Simulation summary

According to TM, SrLaPS in R3m has an electron effective mass m* of 0.36 m₀.